Computed values

Within PBEsol, the band of the symmetric Si-Cl stretch of Cl bonded to Si (one mode per cell) at the reacting site after the step O-H* + Si2Cl6 → O-Si(SiCl3)Cl2* + HCl (SiCl3 = trichlorosilyl) on amorphous SiO<sub>2</sub> with 4.1 OH/nm² (cell area 1.5 nm²) (remark: one small patch, and a learned potential made the glass; the product may have lower forms) is found to have a mean length of the stretching bonds of 2.044 Å.